First-principles data

tetragonal AgInS$_{2}$, $\mathrm{S_{In}}$ center; HSE; E$_{ZPL}$ (hole capture, initial charge -1) 0.83 eV; d$_{FC}$ (hole capture, initial charge state -1) 0.28 eV; average phonon energy for hole capture in charge state -1 21 meV; lower bound to the Huang-Rhys S factor for hole capture at a centre in charge state -1 13.5; crossing-point barrier for nonradiative multiphonon hole capture by the center in charge state -1 0.27 eV; emission maximum assuming radiative hole capture by a center of charge -1 0.55 eV